crystal  symmetry  system  method  formation enthalpy [eV/atom]  measured
Pa₂UGe  P4/mmm, no. 123  -  DFT-r2SCAN  -0.29  -
Rb₃AuHg₂Pb₂  C2/m, no. 12  -  r2SCAN+rVV10  -0.26  -
barium pernitride  Pa3̄, no. 205  -  DFT-PBE  -0.31  BaN2 (C2/c): formation enthalpy = -172 kJ/mol
KNbS₂  P6₃/mmc, no. 194  -  HSEsol  -1.40  -
RbSrCl₃  Pnma, no. 62  -  r2SCAN+rVV10  -2.66  -
Zr5Ta3N4  P4mm  -  DFT-r2SCAN  -1.30  -
CaFeO(BO₃)  Ama2, no. 40  -  DFT-r2SCAN  -2.52  -
LiNi2Be  Fm-3m  -  DFT-r2SCAN  -0.14  -
ZrW15  Pm-3m  no spin  DFT-PBE  0.00  -
Eu2BeH6  C2  -  DFT-r2SCAN  -0.49  -
Gd₄BiO₄Br  C2/m, no. 12  -  r2SCAN+rVV10  -3.09  -
YScCo₂Ge₄  P2₁/m, no. 11  -  DFT-r2SCAN  -0.53  -
La3SbTe3  C2  -  r2SCAN+rVV10  -1.80  -
Na2LaBiS4  C2  -  r2SCAN+rVV10  -1.51  -
Sr₄Fe₃ZrO₁₂  Im3̄, no. 204  -  DFT-PBE  -2.28  -
ytterbium oxychloride  Pmmn, no. 59  -  r2SCAN+rVV10  -3.07  YbOCl (R-3m): formation enthalpy = -962 kJ/mol (298 K)
V₅S₄  I4/m, no. 87  -  DFT-PBE  -0.93  -
NH₄VCl₃  C222₁, no. 20  -  r2SCAN+rVV10  -1.05  -
LiGdPd₂S₄  P4₂/mmc, no. 131  -  DFT-r2SCAN  -1.21  -
scandium fluoride  P6/mmm, no. 191  -  PBE0  -4.19  ScF3 (Pm-3m): formation enthalpy = -1612 kJ/mol
CsBeSbF₆  P2₁, no. 4  -  DFT-r2SCAN  -2.98  -
TaRuB  Pmma, no. 51  -  DFT-PBE  -0.61  -
ZrAuAl  P6̄m2, no. 187  -  DFT-r2SCAN  -0.68  -
GdSn₅P₄  R3̄m, no. 166  -  DFT-r2SCAN  -0.26  -
BaSbO₂(OH)₃  P1̄, no. 2  -  r2SCAN+rVV10  -1.78  -
octasulfur monoxide  Cmc2₁, no. 36  -  revPBE+D3  -0.10  -
LuBiSe₃  Cmc2₁, no. 36  -  r2SCAN+rVV10  -1.22  -
InZrS₂  P6₃/mmc, no. 194  -  DFT-r2SCAN  -1.29  -
Cs₃NiSiO₅  P2₁, no. 4  -  r2SCAN+U  -1.97  -
CdHfN₂  P3m1, no. 156  -  r2SCAN+rVV10  -1.02  -
WNi2B2  Cmmm  -  DFT-r2SCAN  -0.09  -
RbYCo₂O₅  P4/mmm, no. 123  -  r2SCAN+U+rVV10  -1.96  -